We ran SevenNet-0 (machine-learned potential) on Li3ZnSn (R3m) and found that its min. optical phonon freq. at Γ (imag. as negative) is 94.65 cm^-1.

We ran PET-OMAD-S+D3(BJ) (machine-learned potential) on Ga4AlSb5 (R3m, no. 160) and found that its min. optical phonon freq. at Γ (imag. as negative) is 30.42 cm^-1.

We ran DFT-PBE on NaMo3S3 (P63/m, no. 176) and found that its min. optical phonon freq. at Γ (imag. as negative) is -552.3 cm^-1.

We ran SevenNet-0+D3(BJ) (machine-learned potential) on Sc3Al2N5 (C2/m, no. 12) and found that its min. optical phonon freq. at Γ (imag. as negative) is 82.89 cm^-1.

When Li4SrN2 (I41/amd) is calculated with MACE-MPA-0 (machine-learned potential), the min. optical phonon freq. at Γ (imag. as negative) is 61.27 cm^-1.

When Fe3Sn (Fm-3m, no. 225) is calculated with DFT-PBEsol, the min. optical phonon freq. at Γ (imag. as negative) is 179.2 cm^-1.

When TiMoC (P3m1, no. 156) is calculated with DFT-PBEsol, the min. optical phonon freq. at Γ (imag. as negative) is 178.6 cm^-1.

We ran DFT-PBEsol on Ti2NbAl3 (P-3m1, no. 164) and found that its min. optical phonon freq. at Γ (imag. as negative) is 93.78 cm^-1.

When SnGeS2Se2 (Pm, no. 6) is calculated with PET-OMat-S+D3(BJ) (machine-learned potential), the min. optical phonon freq. at Γ (imag. as negative) is 72.46 cm^-1.

When WMoS3Te (Pm, no. 6) is calculated with rev-vdW-DF2, the min. optical phonon freq. at Γ (imag. as negative) is 123.1 cm^-1.

We ran DFT-PBEsol on GaBAsSb (R3m, no. 160) and found that its min. optical phonon freq. at Γ (imag. as negative) is 69.43 cm^-1.

When HgZnSe2 (P63mc) is calculated with DFT-PBEsol, the min. optical phonon freq. at Γ (imag. as negative) is 21.61 cm^-1.

When TiCrSi2 (Imm2, no. 44) is calculated with DFT-PBEsol, the min. optical phonon freq. at Γ (imag. as negative) is 165.8 cm^-1.

We ran SevenNet-0 (machine-learned potential) on MgZnF4 (Cmmm, no. 65) and found that its min. optical phonon freq. at Γ (imag. as negative) is 80.33 cm^-1.

When Pb5SSe4 (Immm, no. 71) is calculated with SevenNet-l3i5 (machine-learned potential), the min. optical phonon freq. at Γ (imag. as negative) is -38.75 cm^-1.

When RuCo6 (C2/m, no. 12) is calculated with PET-OMat-S (machine-learned potential), the min. optical phonon freq. at Γ (imag. as negative) is 135.7 cm^-1.

We ran EAM (force field) on WMo6 (C2/m, no. 12) and found that its min. optical phonon freq. at Γ (imag. as negative) is 146.3 cm^-1.

We ran SevenNet-l3i5 (machine-learned potential) on Mg2SnS3 (Immm, no. 71) and found that its min. optical phonon freq. at Γ (imag. as negative) is 43.16 cm^-1.

When Ti5VC6 (C2/m) is calculated with PET-OMat-S (machine-learned potential), the min. optical phonon freq. at Γ (imag. as negative) is 223.1 cm^-1.

We ran MACE-MPA-0 (machine-learned potential) on NiAsP (Pca21, no. 29) and found that its min. optical phonon freq. at Γ (imag. as negative) is 114.3 cm^-1.

When Nb6AsP5 (Imm2) is calculated with SevenNet-l3i5 (machine-learned potential), the min. optical phonon freq. at Γ (imag. as negative) is 105.0 cm^-1.

When Ag2ZnSiSe4 (I-4) is calculated with MACE-MPA-0 (machine-learned potential), the min. optical phonon freq. at Γ (imag. as negative) is 21.80 cm^-1.

When CdZn4S5 (R3m, no. 160) is calculated with PET-OMAD-S+D3(BJ) (machine-learned potential), the min. optical phonon freq. at Γ (imag. as negative) is 37.10 cm^-1.

We ran SevenNet-0 (machine-learned potential) on Mn2Fe3 (C2/m) and found that its min. optical phonon freq. at Γ (imag. as negative) is 118.9 cm^-1.